Simulation summary

film of Cu3Ge (001) on MgCN2 (01-12) by r²SCAN+rVV10 => shortest interatomic distance across the interface 2.15 Å, dipole potential step across the interface 0.983 eV
film of Ti (10-10) on CdTe (110) by r²SCAN+rVV10 => shortest interatomic distance across the interface 2.75 Å, dipole potential step across the interface -0.266 eV
Fm-3m Au(111) on I41/a CaWO4(101), fit 2 by r²SCAN+rVV10 => shortest interatomic distance across the interface 2.53 Å, dipole potential step across the interface 0.839 eV
film of Au (100) on PdP2O6 (010) by r²SCAN+rVV10 => shortest interatomic distance across the interface 2.32 Å
Pbcn FeAl3Si2(001) on P4/nmm SrHBr(001) by r²SCAN+rVV10 => shortest interatomic distance across the interface 2.94 Å, dipole potential step across the interface 0.490 eV
film of Rh (110) on AlN (11-20) by r²SCAN+rVV10 => shortest interatomic distance across the interface 2.06 Å, dipole potential step across the interface 0.105 eV
P-62m TaN(10-10) on P4/nmm NaMgAs(001), fit 2 by r²SCAN+rVV10 => shortest interatomic distance across the interface 2.24 Å
film of Pt (100) on MgAl2O4 (100), fit 4 by r²SCAN+rVV10 => shortest interatomic distance across the interface 2.01 Å
film of BaF2 (111) on SiO2 (110) (I-42d) by r²SCAN+rVV10 => shortest interatomic distance across the interface 1.62 Å
Pm-3m FeCo(110) on Pm-3m BaSnO3(100), fit 2 by r²SCAN+rVV10 => shortest interatomic distance across the interface 2.11 Å, dipole potential step across the interface 1.15 eV
film of PdSi (101) on cubic ZnS (110), fit 2 by r²SCAN+rVV10 => shortest interatomic distance across the interface 2.25 Å, dipole potential step across the interface -0.298 eV
film of Nb3Pt (110) on Rb2ZnCl4 (010) by r²SCAN+rVV10 => shortest interatomic distance across the interface 2.48 Å, dipole potential step across the interface 0.197 eV
film of Ti5Si3 (0001) on hexagonal BN (0001) by r²SCAN+rVV10 => shortest interatomic distance across the interface 2.52 Å, dipole potential step across the interface 0.608 eV
film of Hf2Si (101) on ZnSiN2 (010) by r²SCAN+rVV10 => shortest interatomic distance across the interface 2.08 Å, dipole potential step across the interface -1.23 eV
film of NbRu (111) on InF3 (01-12), fit 2 by r²SCAN+rVV10 => shortest interatomic distance across the interface 2.11 Å, dipole potential step across the interface -1.71 eV
film of LaPb3 (110) on VFeSb (110) by r²SCAN+rVV10 => shortest interatomic distance across the interface 2.68 Å, dipole potential step across the interface -0.896 eV